Within r2SCAN, the aluminum niobium oxide AlNbO4 [Cmmm, No. 65] is found to have an energy of formation of -3.03 eV per atom.
PdCuNiSn [Pmn21] was studied in LDA, where its lowest optical phonon at the zone centre (negative if imaginary) equals 96.05 cm⁻¹.